Calculated properties

5-layer stack of WSe2 in AbA BcB CaC BcB CaC stacking, atomic planes listed from the bottom, A/B/C for anions and a/b/c for cations by HSE06-D3(BJ) on r²SCAN+rVV10 geometries (remark: not checked against measurements) → electrostatic potential step (vacuum above minus below) -91.0 mV, out-of-plane 2D polarization (positive upward) -0.806 pC/m